Simulation summary

At the r²SCAN+rVV10 level, ordered Rb0.5Li0.5Br (Cmcm) shows a ΔHf of -1.86 eV per atom. At the r²SCAN+rVV10 level, Cu2TiTe3 (C2/m) shows a ΔHf of -0.48 eV per atom. According to DFT-r2SCAN, Ca2NF (R-3m) has a ΔHf of -2.26 eV per atom. At the DFT-r2SCAN level, half-Heusler MgNiSb (F-43m) shows a ΔHf of -0.44 eV per atom. According to DFT-r2SCAN, Mg3HfNi8 (R3m) has a ΔHf of -0.27 eV per atom. At the r²SCAN+rVV10 level, Al4SiC4 (Pnma) shows a ΔHf of -0.21 eV per atom. According to DFT-r2SCAN, K2MgH4 (I4/mmm) has a ΔHf of -0.35 eV per atom. At the r²SCAN+rVV10 level, chalcopyrite-ordered GaSb0.5As0.5 shows a ΔHf of -0.31 eV per atom. According to DFT-r2SCAN, CaMg2N2 (P-3m1) has a ΔHf of -0.98 eV per atom. At the DFT-r2SCAN level, Ir9In5B4 (P-62m) shows a ΔHf of -0.29 eV per atom. According to DFT-r2SCAN, Y2MgO (R-3m) has a ΔHf of -1.49 eV per atom. According to DFT-r2SCAN, Ca3Ga3N5 (P-1) has a ΔHf of -0.85 eV per atom. According to DFT-HSE06, Na2CoGaO4 (Pc) has a ΔHf of -1.68 eV per atom. At the rev-vdW-DF2 level, Bi3Te2S (P-3m1) shows a ΔHf of -0.25 eV per atom. At the r²SCAN+rVV10 level, SiClF3 (Cmc21) shows a ΔHf of -2.92 eV per atom. According to DFT-r2SCAN, Ca3Si2O7 (P21/c) has a ΔHf of -3.30 eV per atom. Measurements on it find a formation enthalpy of -946.7 kcal/mol (rankinite, 298 K). At the DFT-HSE06 level, Sr9Ag2Zn4O14 (C2/m) shows a ΔHf of -2.15 eV per atom. According to DFT-r2SCAN, Fe6AlGe (P4/mmm) has a ΔHf of -0.10 eV per atom. According to DFT-r2SCAN, ThHg2Sn (I4/mmm) has a ΔHf of -0.32 eV per atom. At the r²SCAN+U+rVV10 level, Sr4V4O11 (Pm) shows a ΔHf of -2.89 eV per atom. At the DFT-r2SCAN level, Na2MgSnSe4 (I-4) shows a ΔHf of -1.06 eV per atom. At the r²SCAN+U level, CdNi2TeO6 (R3) shows a ΔHf of -1.30 eV per atom. According to DFT-r2SCAN, Li3Cu13 (Amm2) has a ΔHf of -0.01 eV per atom. At the DFT-r2SCAN level, LiFeAlH6 (P63) shows a ΔHf of -0.23 eV per atom. At the r²SCAN+U level, CrVW2O8 (Cmmm) shows a ΔHf of -2.30 eV per atom. At the DFT-PBEsol level, Ti3Ir3Al2 (R3m) shows a ΔHf of -0.83 eV per atom. At the r²SCAN+rVV10 level, CaCd2Sb2 (P-3m1) shows a ΔHf of -0.58 eV per atom. According to DFT-r2SCAN, CaPd3O4 (Pm-3n) has a ΔHf of -1.36 eV per atom. At the DFT-r2SCAN level, Mn5Al2B2 (Cmce) shows a ΔHf of -0.25 eV per atom. According to DFT-r2SCAN, Y6MnBi2 (P-62m) has a ΔHf of -0.58 eV per atom. At the DFT-r2SCAN level, CeMnH4 (Cmcm) shows a ΔHf of -0.39 eV per atom. According to DFT-r2SCAN, ThPb (Fm-3m) has a ΔHf of -0.48 eV per atom.